compound; symmetry; method; absorption edge at α = 10 μm⁻¹ [eV]; reflectivity at 589 nm [%]; refractive index at a wavelength of 589 nm; 589 nm extinction coefficient; refractive index at a wavelength of 193 nm; 193 nm extinction coefficient
orthorhombic Be8S7O; Imm2; r²SCAN; 5.536; 15.50; 2.299; 0.000; 3.587; 0.751